First-principles data

1. sudburyite (palladium antimonide), +1% isotropic strain within the (0001) plane: PBEsol ρλ perpendicular to the c-axis 9.672 10⁻¹⁶ Ω m², ρλ figure of merit for c-axis transport 10.28 10⁻¹⁶ Ω m², strain energy 2.194 meV atom⁻¹, average in-plane normal stress (+ tensile, − compressive) 1.661 GPa
2. tetragonal lanthanum dicarbide in I4/mmm, no. 139, +2.4% isotropic strain within the (001) plane: r²SCAN ρλ perpendicular to the c-axis 16.09 10⁻¹⁶ Ω m², ρλ figure of merit for c-axis transport 9.807 10⁻¹⁶ Ω m², strain energy 12.23 meV atom⁻¹, average in-plane normal stress (+ tensile, − compressive) 4.484 GPa
3. B2 RuAl in Pm-3m, +2.4% biaxial strain in the (001) plane: optB88-vdW ρλ perpendicular to the c-axis 6.077 10⁻¹⁶ Ω m², ρλ figure of merit for c-axis transport 5.352 10⁻¹⁶ Ω m², average in-plane normal stress (+ tensile, − compressive) 7.116 GPa
4. Li (lithium) in Im-3m, no. 229, -1.5% isotropic strain within the (111) plane: LDA ρλ perpendicular to the c-axis 9.231 10⁻¹⁶ Ω m², ρλ figure of merit for c-axis transport 9.351 10⁻¹⁶ Ω m², strain energy 0.854 meV atom⁻¹, average in-plane normal stress (+ tensile, − compressive) -0.551 GPa